Simulation summary

At the TASK level, Ag1 O6 Sc1 Te2 (No. 164) shows an excess of the minimum direct energy gap over E_g (DFT, TASK functional) of 0.08 eV.
According to TASK, P2SeS4 (C2) has an excess of the minimum direct energy gap over E_g (DFT, TASK functional) of 0.09 eV.
At the TASK level, P4S10 (R3) shows an excess of the minimum direct energy gap over E_g (DFT, TASK functional) of 0.03 eV.